DFT results

BaCoO2Cl (space group Cmcm) was studied in r2SCAN+U, where its hole mass (along c) equals 2.5 m_e and its hole mass (along a) equals 9.2 m_e.
Within DFT (r2SCAN), marcasite-type FeSe2 is found to have a hole mass (along a) of 0.58 m_e, a hole mass (along c) of 0.96 m_e and a hole mass (along b) of 1.4 m_e.
Within r2SCAN+rVV10, K2NaGaP2 (space group Ibam) is found to have a hole mass (along a) of 1.1 m_e, a hole mass (along c) of 1.7 m_e and a hole mass (along b) of 14 m_e.
Rb2Co2O3 (space group Pnma) was studied in r2SCAN+U, where its hole mass (along b) equals 2.5 m_e and its hole mass (along c) equals 3.9 m_e.
Within r2SCAN+rVV10, BiAlS3 (space group Ama2) is found to have a hole mass (along a) of 0.63 m_e, a hole mass (along c) of 2.2 m_e and a hole mass (along b) of 3.0 m_e.
Within r2SCAN+rVV10, Cs2US2Br4 (space group C2/m) is found to have a hole mass (along [10−1]) of 2.8 m_e, a hole mass (along b) of 14 m_e and a hole mass (at 25° from c) of 16 m_e.
Within DFT (r2SCAN), KTlPtF6 (space group P-31c) is found to have a hole mass (in the ab plane) of 1.8 m_e and a hole mass (along c) of 2.0 m_e.
Within r2SCAN+rVV10, Sr6TeSe5 (space group C2/m) is found to have a hole mass (at 4° from [101]) of 0.79 m_e, a hole mass (along b) of 0.81 m_e and a hole mass (at 4° from [10−1]) of 0.85 m_e.